Computed values

We ran r²SCAN on r²SCAN+rVV10 geometries on a surface Ti atom (bonded to H and 9 Ti, and to 2 O of the adsorbate; 0.1 Å below the adsorbate-free surface's top heavy atom) beside reacted HCOOH (split into CHO2 (on Ti) and H (on Ti)) on adsorbate-free Ti(0001) (coverage 0.84 per nm²) (remark: other products may be lower) and found that its ground-state QTAIM charge of Ti is 0.39 e and its q_Bader(Ti) with the core hole (hole charge included) is -0.13 e. We ran HSE06 at r²SCAN's lattice on the N–N complex (NO–NO) in magnesium oxide (MgO) [Fm-3m] (charge +4, C2v symmetry, local vibrational mode: the only one, mainly a stretch of N-N) (remark: its lab check passed, but had no case like this) and found that its ω_harm is 2303 cm-1. We ran r2SCAN on Co substituting for Ru at the Σ5 (210)[001] symmetric tilt grain boundary in CsCl-type RuAl (most stable site, one solute atom per 1.19 nm²) and found that its nearest Al neighbor distance of the Co solute is 2.39 Å, its nearest Ru neighbor distance of the Co solute is 2.50 Å, its Co solute charge from Bader analysis is 0.00 e, its Hirshfeld magnetic moment of the Co solute is 2.00 μ_B and its volume of the Voronoi polyhedron around the Co solute is 14.6 Å^3. We ran ωB97X-D3(BJ) on the gas-phase addition MoO2(acac)2 + N2H4 → MoO(NH2NH)(acac)2(OH) (acac: acetylacetonate) and found that its ΔS‡(298 K, 1 bar) relative to separated reactants on the singlet surface is -182.6 J/(mol K) and its ΔZPE‡ (singlet, relative to separated reactants) is -4.3 kJ mol⁻¹. When adsorbed CC(CF3)O on Rh(100) is calculated with rev-vdW-DF2 (remark: this method missed its lab check), the energy of formation from CH4(g), H2O(g), HF(g) and H2(g) is 4.97 eV. We ran CCSD(T)//ωB97X-D3(BJ) on the gas-phase dissociative electron attachment e⁻ + SbMe2(OSiMe3) → SbMe2 + OSiMe3⁻ (remark: not checked against measurements) and found that its thermochemical reaction threshold ΔE(0 K) is 0.79 eV. When an In atom (neighbours O at 2.11, 2.12, 2.16, 2.19 and 2.20 Å; nearest metal Ga at 3.18 Å) in amorphous indium-gallium oxide (1:5 In:Ga) (defect-free, quenched sample 7) is calculated with r²SCAN ΔSCF (remark: not checked against measurements; a learned potential made the glass), the In 3d BE shift vs. mean In BE of the defect-free film is -0.09 eV. We ran r2SCAN on the 6 Ga atoms in In-Ga-Zn oxide (amorphous, 5:1:6 metal atomic ratio) (defect-free, quenched sample 6) (remark: such values missed their lab check; a learned potential made the glass) and found that its site-averaged absolute value of C_Q for ⁷¹Ga (all Ga sites) is 17.0 MHz and its magnitude of the ⁷¹Ga quadrupole coupling constant C_Q averaged over the 5 atoms with 4 O nearest neighbors is 17.0 MHz.